First-principles data

Sc4Zn in I4/mmm, (101) surface, 9.6 Å film by DFT-r2SCAN -> workfunction 3.08 eV
MoCoNi2 in I4/mmm, (100) surface, 8.7 Å film by mBEEF -> workfunction 4.69 eV
GaLaRh, (10-10) slab, approximately 12 Å thick, indexed in the unit cell of the ordered structure by DFT-HSE06 -> workfunction 2.56 eV
AlAuNb in No. 194, (11-20) surface, 8.8 Å thin film by DFT-r2SCAN -> workfunction 4.68 eV
Ti2CF2, neutral Ti vacancy in a sheet, 45-atom cell by DFT-r2SCAN (remark: doubtful) -> workfunction 5.23 eV
BPdPt2 in No. 63, (1 0 0) surface, 8.4 Å thin film by vdW-DF2 (remark: doubtful: the cell, or its vacuum, may be too small for this result) -> workfunction 5.28 eV
Au4MgTi in No. 65, (0 1 0) surface, 12.9 Å thin film by WC -> workfunction 4.86 eV
Al2NiTi, (001) slab, approximately 12 Å thick, indexed in the unit cell of the ordered structure by DFT-r2SCAN -> workfunction 4.06 eV
TiNiGe2 in P4/nmm, (101) surface, 10.1 Å film by AM05 -> workfunction 4.51 eV
Co4Ir3 in No. 139, (1 0 1) surface, 7.9 Å thin film by DFT-r2SCAN -> workfunction 4.51 eV
Pd7Ti3 in No. 12, (1 0 0) surface, 6.9 Å thin film by DFT-PBEsol -> workfunction 3.66 eV
CrPd8 in No. 139, (1 0 0) surface, 8.2 Å thin film by DFT-PBEsol (remark: not the ground state) -> workfunction 4.89 eV
ordered Hf0.5Zr1.5Au in No. 99, (1 1 0) surface, 9.2 Å thin film by MGGAC -> workfunction 3.96 eV
NiIn2 in Fddd, (100) surface, 7.9 Å film by DFT-r2SCAN -> workfunction 4.07 eV
MgAg8Sn2 in C2/m, (100) surface, 14.6 Å film by DFT-HSE06 -> workfunction 4.30 eV
N2SSbTi4 in No. 187, (11-20) surface, 4.8 Å thin film by BLYP -> workfunction 3.25 eV